First-principles data

With PBE+U, we obtain for MnSn9O20 (C2/m) a maximum local spin moment of 3.180 Bohr magnetons.